## GdFeB$_{4}$ in Pbam, (211) face
DFT (r2SCAN) results
remark: on (211), N next to Gd, H to B and Gd
DFT-r2SCAN reaction barrier for NH$_{3}$ dissociation from the adsorbed molecular precursor: 0.79 eV
r2SCAN dissociative adsorption energy of NH$_{3}$ (adjacent fragments): -1.16 eV
r2SCAN saddle-point energy for NH$_{3}$ dissociation: -0.218 eV

## MnGaAl in P4/nmm
DFT (r2SCAN) results
mean atomic volume: 14.9 Å3/atom

## PbTi2O6 in C2/m
r²SCAN+U results
density: 6.09 g/cm^3
formation energy ΔE$_{cp}$ relative to the most competing phases: 19 meV atom⁻¹

## ordered Hg$_{0.25}$Cd$_{0.75}$Se in P$\bar{4}$m2
r²SCAN+rVV10 results
mean atomic volume: 28.6 Å3/atom

## Tb$_{2}$Te$_{3}$ (terbium(III) telluride) in Fddd, (010) face
the study of adsorption in HSE06+D4 (starting from r²SCAN+rVV10's structures) results
energy of adsorption of oxygen from D4-corrected HSE06: 0.51 eV
energy of adsorption of sulfur from D4-corrected HSE06: -0.50 eV
HSE06+D4 adsorption energy difference (O minus S): 1.008 eV

## ordered SbTe$_{0.5}$S$_{2.5}$ in Cmcm, scheme: MBD-FI, parts: layers
HSE06+MBD-FI (on r²SCAN+rVV10's structures, with its gain from restacking) results
E$_{exf}$ (HSE06+MBD-FI): 20.6 meV Å⁻²

## CaTm$_{2}$Se$_{4}$ in Pnma
hybrid DFT (HSE06) results
density: 6.31 g/cm^3
formation energy ΔE$_{cp}$ relative to the most competing phases: 6 meV atom⁻¹
experiment: CaTm2Se4 (rhombohedral CaHo2Se4 type): density 5.93 g/cm³ (X-ray density)

## GdWO4Br in P-1
r²SCAN+U results
remark: the magnetic order is undecided
largest site-resolved magnetic moment: 6.87 μB
J$_{s}$: 0.00 T
energy advantage of parallel spin alignment over the best alternative arrangement: 0.0 meV per magnetic atom